Simulation summary

According to linear response in r²SCAN, NiZnAl$_4$ (space group I4/mcm, #140) (spin-orbit: if heavy) has a λ$_e$-ph of 0.38.